HSE12s run on HfTiGe2O8 (space group I-4) finished: calculated band gap = 4.69 eV
HSE06 run on ordered Ge1.5Si1.5C (space group R3m, No. 160) finished: calculated band gap = 0.00 eV
LDA run on rutile SnO2 (space group P42/mnm, No. 136), -2% uniaxial strain parallel to [001] finished: calculated band gap = 1.03 eV; vs observed: SnO2 (P42/mnm): band gap 3.5 eV (n-type electrode)
HSE06 run on Rb3AgMg4Sb4 (space group I4mm) finished: calculated band gap = 0.44 eV